Calculated properties

At the HSE06 (partly with r²SCAN force constants) + T-matrix and Boltzmann transport level, a substitutional bromine impurity at the carbon site in 3C-silicon carbide [F-43m] (1×10²⁰ cm⁻³ of defects in the +3 charge state, neglecting phonon-carrier scattering) (remark: the same calculation in r2SCAN missed its lab check on dopants that give free carriers; the defect's scattering is probably a little low; may not be converged in the phonon mesh; from a small supercell, whose images affect the defect strongly) shows a lattice thermal conductivity at 300 K with a boundary scattering length of 20 nm of 29.1 W m-1 K-1, a lattice thermal conductivity at 300 K with a boundary scattering length of 100 nm of 59.7 W m-1 K-1 and a lattice thermal conductivity at 300 K with a boundary scattering length of 1000 nm of 94.5 W m-1 K-1.